| Compound | Space group | Case | Theory | Remark | Result |
|---|---|---|---|---|---|
| hexagonal Ni12Lu2P7 | P-6, hexagonal | (0001) plane strained biaxially by +4.5%, remaining dimensions unchanged | DFT (PBEsol) | - | computed band gap 0.00 eV |
| tetragonal ZrNbO4 | P-4m2, tetragonal | - | MACE-MPA-0 (machine-learned potential) | - | elastic constant C11 314.8 GPa; elastic constant C12 225.0 GPa; elastic constant C13 83.54 GPa; elastic constant C33 280.6 GPa; elastic constant C44 -35.89 GPa |
| orthorhombic ReW2NbS8 | Pmm2, orthorhombic | - | DFT (LDA) | doubtful: it includes the strain energy of another functional's geometry | ΔH_f -1.06 eV per atom |
| antifluorite Be2C | - | uniaxial strain ∥ [111]: -0.75% | GW (G0W0@PBEsol) | - | computed lowest direct bandgap 5.239 eV |
| Ga7AlP3As5 | Cm | +0.8% biaxial strain in the (001) plane | PET-OMAD-S+D3(BJ) (machine-learned potential) | - | E_strain 1.130 meV atom⁻¹; avg. in-plane stress (+ = tension) 1.040 GPa |
| orthorhombic SnCdMg2S4 | Pmm2, orthorhombic | - | rev-vdW-DF2 | - | average electron effective mass 0.27 m0 |
| tetragonal ordered Hf0.25Zr0.75O2 | P-4m2, tetragonal | - | r²SCAN+rVV10 | doubtful | directionally averaged hole effective mass (harmonic mean) 1.617 m0 |
| rhombohedral CoMgO3 | R-3, rhombohedral | - | r²SCAN+rVV10 | - | elastic constant C44 93.03 GPa; largest local spin magnetic moment μ_spin 0.678 Bohr magnetons; Voigt-Reuss-Hill Poisson ratio ν_VRH 0.288; longitudinal sound velocity v_l (polycrystalline) 8.271 km/s; speed of sound (shear waves, polycrystal) 4.512 km/s; Debye temperature derived from elastic moduli 714.3 K |